Simulation summary

Pb3TiZr2O9 [Cmmm, no. 65], at a pressure of 3 GPa by DFT-r2SCAN => cell volume per atom 13.5 Å3/atom
TiMo3Se8 [P-6m2, no. 187] by rev-vdW-DF2 => cell volume per atom 20.8 Å3/atom